Calculated properties

| compound | case | functional | remark | result |
|---|---|---|---|---|
| amorphous Al2O3 bearing F, in a rearranged configuration | one impact of a neutral 35 eV Ar atom, incident along the normal, aimed at a point 0.1 Å from the highest atom, which is F, on a line that passes 0.07 Å from F 1.3 Å above the top and 0.98 Å from Al at the top, slab at 0 K, depths below the host's highest atom, negative above it | r²SCAN molecular dynamics | one trajectory, not a mean; a learned potential made the glass | distance from the projectile to its nearest atom (at 51.5 fs) 2.75 Å; distance from the projectile to its nearest atom (at 75.9 fs) 2.51 Å; distance from the projectile to its nearest atom (at 149.3 fs) 2.25 Å; distance from the projectile to its nearest atom (at 175.1 fs) 3.25 Å; distance from the projectile to its nearest atom (at 199.8 fs) 3.53 Å; distance from the projectile to its nearest atom (at 251.7 fs) 3.18 Å |
| rearranged form of bare β-Si3N4(0001) | one impact of a neutral 75 eV Ar atom, incident along the normal, aimed at a point 0.1 Å from the highest Si atom, on a line that passes 0.10 Å from Si 0.6 Å below the top and 1.66 Å from N at the top, slab at 0 K, depths below the host's highest atom, negative above it | r²SCAN molecular dynamics | one trajectory, not a mean | distance from the projectile to its nearest atom (at 0.7 fs) 3.58 Å; distance from the projectile to its nearest atom (at 4.1 fs) 3.02 Å; distance from the projectile to its nearest atom (at 7.5 fs) 2.48 Å; distance from the projectile to its nearest atom (at 11 fs) 1.84 Å; distance from the projectile to its nearest atom (at 14.7 fs) 1.28 Å; distance from the projectile to its nearest atom (at 15.7 fs) 1.23 Å |
| Si(100)-(2×1), with one OH and one H on each dimer, and every OH on the same side of the row, after 3.4 exchanges per nm² of OH for Cl | one impact of a neutral 25 eV Ar atom, incident along the normal, on a line that passes 1.39 Å from Cl 1.9 Å above the top and 1.74 Å from Si 0.1 Å below the top, slab at 0 K, depths below the host's highest atom, negative above it | r²SCAN molecular dynamics | one trajectory, not a mean | distance from the projectile to its nearest atom (at 40.7 fs) 2.25 Å; distance from the projectile to its nearest atom (at 89.3 fs) 2.28 Å; distance from the projectile to its nearest atom (at 242.2 fs) 2.78 Å; distance from the projectile to its nearest atom (at 384.9 fs) 2.90 Å; distance from the projectile to its nearest atom (at 521.5 fs) 3.49 Å |
| clean monoclinic HfO2(-111) surface | one impact of a neutral 50 eV Ar atom, incident at 75° from the normal, on a line that passes 0.52 Å from O at the top and 1.84 Å from Hf 0.9 Å below the top, slab at 0 K, depths below the host's highest atom, negative above it | r²SCAN molecular dynamics | one trajectory, not a mean | distance from the projectile to its nearest atom (at 0.8 fs) 3.41 Å; distance from the projectile to its nearest atom (at 5 fs) 3.40 Å; distance from the projectile to its nearest atom (at 9.2 fs) 3.22 Å; distance from the projectile to its nearest atom (at 13.4 fs) 3.01 Å; distance from the projectile to its nearest atom (at 17.6 fs) 2.92 Å; distance from the projectile to its nearest atom (at 21.7 fs) 2.98 Å |
| bare Pt(111) surface | one impact of a neutral 4 eV Xe atom, incident at 45° from the normal, on a line that passes 0.89 Å from Pt at the top and 1.11 Å from Pt at the top, slab at 0 K, depths below the host's highest atom, negative above it | r²SCAN molecular dynamics | one trajectory, not a mean | distance from the projectile to its nearest atom (at 148.4 fs) 2.25 Å; distance from the projectile to its nearest atom (at 178.4 fs) 2.55 Å; distance from the projectile to its nearest atom (at 214.4 fs) 3.14 Å; distance from the projectile to its nearest atom (at 250.4 fs) 3.61 Å; distance from the projectile to its nearest atom (at 322.4 fs) 4.25 Å; distance from the projectile to its nearest atom (at 358.4 fs) 4.63 Å |
| chlorine-terminated germanium (100) in the 2×1 reconstruction (one Cl at each end of every dimer) | one impact of a neutral 25 eV Ar atom, incident along the normal, aimed at a point 0.1 Å from the highest atom, which is Cl, on a line that passes 0.10 Å from Cl 2.0 Å above the top and 0.69 Å from Ge at the top, slab at 0 K, depths below the host's highest atom, negative above it | r²SCAN molecular dynamics | one trajectory, not a mean | distance from the projectile to its nearest atom (at 70.6 fs) 3.91 Å; distance from the projectile to its nearest atom (at 99.7 fs) 3.94 Å; distance from the projectile to its nearest atom (at 129.7 fs) 4.05 Å |
| amorphous SiO2 with 1.4 free OH per nm² | one impact of a neutral 5 eV F atom, incident along the normal, aimed at a point 0.1 Å from the highest Si atom, on a line that passes 1.28 Å from O at the top and 1.96 Å from H 0.1 Å above the top, slab at 0 K, depths below the host's highest atom, negative above it | r²SCAN molecular dynamics | one trajectory, not a mean; a learned potential made the glass | distance from the projectile to its nearest atom (at 85 fs) 1.49 Å; distance from the projectile to its nearest atom (at 125.5 fs) 1.61 Å; distance from the projectile to its nearest atom (at 184.7 fs) 1.57 Å; distance from the projectile to its nearest atom (at 263.8 fs) 1.50 Å; distance from the projectile to its nearest atom (at 304.3 fs) 1.49 Å; distance from the projectile to its nearest atom (at 385.3 fs) 1.59 Å |
| bare Ru(0001) | one impact of a neutral 50 eV Ar atom, incident along the normal, on a line that passes 0.77 Å from Ru at the top and 1.30 Å from Ru 2.0 Å below the top, slab at 0 K, depths below the host's highest atom, negative above it | r²SCAN molecular dynamics | one trajectory, not a mean | distance from the projectile to its nearest atom (at 0.8 fs) 4.09 Å; distance from the projectile to its nearest atom (at 5 fs) 3.46 Å; distance from the projectile to its nearest atom (at 9.2 fs) 2.83 Å; distance from the projectile to its nearest atom (at 13.4 fs) 2.21 Å; distance from the projectile to its nearest atom (at 17.8 fs) 1.63 Å; distance from the projectile to its nearest atom (at 22 fs) 1.39 Å |
| ML WS2 | one impact of a neutral 25 eV Ar atom, incident along the normal, on a line that passes 1.08 Å from S at the top and 1.12 Å from W 1.6 Å below the top, slab at 0 K, depths below the host's highest atom, negative above it | r²SCAN molecular dynamics | one trajectory, not a mean | distance from the projectile to its nearest atom (at 1.2 fs) 3.73 Å; distance from the projectile to its nearest atom (at 7.1 fs) 3.11 Å; distance from the projectile to its nearest atom (at 13 fs) 2.52 Å; distance from the projectile to its nearest atom (at 19.2 fs) 2.01 Å; distance from the projectile to its nearest atom (at 26.5 fs) 1.76 Å; distance from the projectile to its nearest atom (at 39.2 fs) 2.00 Å |
| free sheet of graphene | one impact of a neutral 25 eV Ne atom, incident along the normal, aimed at a point 0.1 Å from the highest C atom, on a line that passes 0.10 Å from C at the top and 1.36 Å from C at the top, slab at 0 K, depths below the host's highest atom, negative above it | r²SCAN molecular dynamics | one trajectory, not a mean | distance from the projectile to its nearest atom (at 51.8 fs) 3.43 Å |
| clean (100) surface of Si0.5Ge0.5 with a p(2×2) arrangement of buckled dimers | one impact of a neutral 50 eV Ar atom, incident along the normal, on a line that passes 0.68 Å from Ge 4.4 Å below the top and 1.25 Å from Si 5.8 Å below the top, slab at 0 K, depths below the host's highest atom, negative above it | r²SCAN molecular dynamics | one trajectory, not a mean | distance from the projectile to its nearest atom (at 536.8 fs) 2.74 Å |
| bare W(110) surface | one impact of a neutral 25 eV Xe atom, incident along the normal, on a line that passes 0.87 Å from W at the top and 0.84 Å from W 2.1 Å below the top, slab at 0 K, depths below the host's highest atom, negative above it | r²SCAN molecular dynamics | one trajectory, not a mean | distance from the projectile to its nearest atom (at 60.8 fs) 1.96 Å; distance from the projectile to its nearest atom (at 89 fs) 2.34 Å; distance from the projectile to its nearest atom (at 137.9 fs) 3.17 Å; distance from the projectile to its nearest atom (at 161.4 fs) 3.62 Å; distance from the projectile to its nearest atom (at 184.9 fs) 4.06 Å; distance from the projectile to its nearest atom (at 231.8 fs) 5.06 Å |
| bare MgO(100) | one impact of a neutral 25 eV H atom, incident along the normal, aimed at a point 0.1 Å from the highest Mg atom, on a line that passes 0.10 Å from Mg at the top and 0.09 Å from O 2.1 Å below the top, slab at 0 K, depths below the host's highest atom, negative above it | r²SCAN molecular dynamics | the pseudopotentials make the closest collision's repulsion too high; one trajectory, not a mean | distance from the projectile to its nearest atom (at 0.1 fs) 3.35 Å; distance from the projectile to its nearest atom (at 1 fs) 2.72 Å; distance from the projectile to its nearest atom (at 1.9 fs) 2.09 Å; distance from the projectile to its nearest atom (at 2.9 fs) 1.47 Å; distance from the projectile to its nearest atom (at 3.9 fs) 0.85 Å; distance from the projectile to its nearest atom (at 4.4 fs) 0.68 Å |